Calculated properties

Nb3Mo5 (space group No. 229); mBEEF; density of states within about 0.2 eV of the Fermi energy: 0.476 states/eV per atom
Mn3Zn2Al (space group No. 65); r²SCAN; density of states within about 0.2 eV of the Fermi energy: 0.546 states/eV per atom; spin polarisation in the vicinity of the Fermi level: -38.91 %; largest local magnetic moment (spin contribution): 3.485 μ_B
BaPdAlGa (space group No. 160); HSE06; density of states within about 0.2 eV of the Fermi energy: 0.657 states/eV per atom; average band velocity magnitude at EF: 4.317 10⁵ m/s
Mg2TiCd (space group No. 123); r2SCAN+SOC (remark: not the ground state); density of states within about 0.2 eV of the Fermi energy: 0.487 states/eV per atom; largest local magnetic moment (spin contribution): 1.287 μ_B; largest orbital moment magnitude on any atom: 0.032 μ_B